Calculated properties

Crystal	Symmetry	Case	Method	Remark	Result
Σ3 (111)[1$\bar{1}$0] symmetric tilt grain boundary in CsCl-type RuAl	-	tensile test perpendicular to the GB plane at 0 K with fixed in-plane lattice parameters, 28-site bicrystal 4.2 Å wide at its narrowest, GBs 12 Å apart, E$_{cut}$ = 450 eV	r²SCAN	not checked against measurements; usually a few % past an instability	theoretical tensile strength (peak normal stress) 28.6 GPa
perfect crystal of C11b MoSi2	-	pure uniaxial strain normal to (103) at 0 K, in the smallest cell, which cannot slip	r²SCAN	not checked against measurements	theoretical tensile strength (peak normal stress) 40.5 GPa
BeSe	F$\bar{4}$3m	under uniaxial tension along [100], all other stress components relaxed	GGA-PBEsol	the same calculation in r2SCAN missed its lab check; in r2SCAN an instability sets in before the peak	ideal tensile strength (first maximum of the true stress) 35.3 GPa
Ag	Fm$\bar{3}$m	under uniaxial tension along [111], all other stress components relaxed	RPBE	the same calculation in r2SCAN missed its lab check; in r2SCAN an instability sets in before the peak	ideal tensile strength (first maximum of the true stress) 8.94 GPa
CdSe	F$\bar{4}$3m	under uniaxial tension along [100], all other stress components relaxed	RPBE	the same calculation in r2SCAN missed its lab check; in r2SCAN an instability sets in before the peak	ideal tensile strength (first maximum of the true stress) 14.5 GPa
Mo	Im$\bar{3}$m	periodically ordered alloy containing 1 Pd_Mo per 16 Mo lattice sites, neutral Mo$_{15}$Pd supercell, space group Pm-3m, uniaxial tension along [100], transverse stresses relaxed	r²SCAN	not checked against measurements; earlier instabilities weren't tested	ideal tensile strength (first maximum of the true stress) 23.4 GPa; nominal tensile strain at the stress maximum 11.2 %; ideal tensile strength change (σ$_{alloy}$ − σ$_{host}$)/σ$_{host}$ -25.8 %
ZnO	P63mc	wurtzite structure, in tension along [10-11], other stresses relaxed	RPBE	the same calculation in r2SCAN missed its lab check	ideal tensile strength (first maximum of the true stress) 17.0 GPa
SiC	P6$_3$mc	B4 structure, tensile axis ∥ [2$\bar{1}$$\bar{1}$0], uniaxial stress state	RPBE	the same calculation in r2SCAN missed its lab check	ideal tensile strength (first maximum of the true stress) 55.4 GPa
AlAs	F$\bar{4}$3m	[100] tensile test at a constant confining pressure of 8 GPa, other stresses relaxed, stress and strain measured from the hydrostatically compressed state	GGA-PBEsol	not checked against measurements; in r2SCAN an instability sets in before the peak	ideal tensile strength (first maximum of the true stress) 25.5 GPa; nominal tensile strain at the stress maximum 27.5 %
NaCl	Fm$\bar{3}$m	under uniaxial tension along [111], all other stress components relaxed	r²SCAN	this method missed its lab check; in r2SCAN an instability sets in before the peak	ideal tensile strength (first maximum of the true stress) 12.7 GPa; σ$_{ideal}$/E 0.338
RuO2	P42/mnm	rutile-type structure, in tension along [100], other stresses relaxed	r²SCAN	this method missed its lab check; run without spin, though a magnetic state lies lower at the highest stress; in r2SCAN an instability sets in before the peak	ideal tensile strength (first maximum of the true stress) 46.5 GPa; σ$_{ideal}$/E 0.489
Ru$_2$Al$_3$	I4/mmm	Os$_2$Al$_3$-type phase, stretched in the [110] direction under uniaxial stress conditions	GGA-PBEsol	the same calculation in r2SCAN missed its lab check; in r2SCAN an instability sets in before the peak	ideal tensile strength (first maximum of the true stress) 33.9 GPa